Calculated properties

crystal	space group	system	theory	result
(11-20) rhombohedral ScCu₁₇Ag surface	R3m, no. 160	slab: large	r2SCAN meta-GGA	fluorine adsorption energy calculated with the r²SCAN functional -2.271 eV
rhombohedral barium arsenate (Ba₃(AsO₄)₂)	R-3m, no. 166	-	an optimally tuned hybrid with spin-orbit coupling	theoretical band gap 7.5 eV
hexagonal InTaSe₂	P-6m2, no. 187	-	r2SCAN meta-GGA	specific surface energy of the easiest face in its most favourable termination 0.18 J/m²; Φ (lowest-energy face, lowest-energy termination) 5.42 eV
(210) tetragonal AcCu₂Zn₉ surface	I4₁/amd, no. 141	-	RPBE	OH adsorption energy (RPBE) -1.11 eV; ΔE_Cl (RPBE) -1.89 eV; ΔE_Cl* − ΔE_OH* from RPBE -0.776 eV